Computed values

hybrid DFT (HSE06) run on AgNbRb2Se4 in Fddd, #70 finished: computed band-gap energy = 2.60 eV